Q: What does DFT (r2SCAN) give for Ca$_2$PF (space group Pmmn, #59)?
A: The shear elastic modulus is 35 GPa and the E-modulus is 87 GPa.

Task: estimate the DFT (r2SCAN) result for CdSrK$_2$Sb$_2$ (space group Pmc2$_1$, #26).
Answer: shear elastic modulus 15 GPa and E-modulus 38 GPa